Calculated properties

Cu$_{4}$HfPt (F$\bar{4}$3m) by SevenNet-l3i5 (machine-learned potential) → incompressibility 156 GPa
CaGeRh$_{3}$Si (P$\bar{6}$m2) by HSE06 hybrid DFT → incompressibility 160 GPa
Pt$_{2}$RhTa (P4/mmm) by SevenNet-l3i5 (machine-learned potential) → incompressibility 275 GPa
AgScTe2 (P-4m2) by DFT (PBEsol) → incompressibility 45 GPa
Fe$_{4}$Si$_{3}$Ti (P4/mmm) by SevenNet-0 (machine-learned potential) → incompressibility 299 GPa
CaGaInTe$_{4}$ (I$\bar{4}$) by DFT (PBEsol) → incompressibility 24 GPa
CdMgTe$_{6}$Zn$_{4}$ (P3m1) by PET-OMAD-S (machine-learned potential) → incompressibility 44 GPa
CsI$_{2}$In (R$\bar{3}$m) by DFT (PBEsol) → incompressibility 14 GPa
Al$_{2}$PtRh (P4/mmm) by MACE-MPA-0 (machine-learned potential) → incompressibility 201 GPa
CaLiP (P6$_{3}$/mmc) by DFT (PBEsol) → incompressibility 53 GPa
AlCo$_{10}$Ti (Imm2) by PET-OMat-S (machine-learned potential) → incompressibility 169 GPa
IrNb$_{6}$Sn (Pm$\bar{3}$) by DFT (PBEsol) → incompressibility 205 GPa
CrNb (Pm-3m) by DFT-LDA → incompressibility 239 GPa
BaSe$_{3}$Sr$_{5}$Te$_{3}$ (Cm) by DFT (PBEsol) → incompressibility 39 GPa
Ti5MoAl2C4 (P-3m1) by MACE-MPA-0 (machine-learned potential) → incompressibility 148 GPa
L12 Ni$_{3}$Pd (Pm$\bar{3}$m) by HISS → incompressibility 127 GPa
Cs2AgPbF6 (Fm-3m) by DFT (PBEsol) → incompressibility 53 GPa
C$_{4}$HfSn$_{2}$Ti (P3m1) by DFT (PBEsol) → incompressibility 147 GPa
Al$_{3}$B$_{2}$InP$_{6}$ (P3m1) by PET-OMat-S (machine-learned potential) → incompressibility 88 GPa
Pd3InC (Pm-3m) by HSE06 hybrid DFT → incompressibility 183 GPa
Cd$_{2}$InLiS$_{4}$ (I$\bar{4}$2m) by DFT (PBEsol) → incompressibility 48 GPa
Ga$_{5}$InSb$_{6}$ (P3m1) by PET-OMat-S+D3(BJ) (machine-learned potential) → incompressibility 48 GPa
NiPtZnZr (I$\bar{4}$m2) by DFT (PBEsol) → incompressibility 176 GPa
Rh$_{6}$VW (P4/mmm) by DFT (PBEsol) → incompressibility 303 GPa